Simulation summary

DFT (r2SCAN) predicts that BaTa2O6 (P4/mmm, No. 123) has a cell volume per atom of 14.1 Å^3/atom.

DFT (r2SCAN) gives KF3 (I41/amd) a cell volume per atom of 16.1 Å^3/atom.

DFT (r2SCAN) predicts that Hf3Zr3N (R3, No. 146) has a cell volume per atom of 20.1 Å^3/atom.

DFT-PBE gives CaHf(BO3)2 (R-3c, No. 167) a cell volume per atom of 11.7 Å^3/atom.

r2SCAN+rVV10 gives CsZnBr3 (Pm-3m) a cell volume per atom of 29.1 Å^3/atom.

DFT-PBE gives SrSO3 (P21/m, No. 11) a cell volume per atom of 14.8 Å^3/atom.

r2SCAN+rVV10 predicts that RbIBr2 (Pnma, No. 62) has a cell volume per atom of 36.1 Å^3/atom.

DFT (r2SCAN) predicts that CsRbTl2F6 (R3, No. 146) has a cell volume per atom of 21.2 Å^3/atom.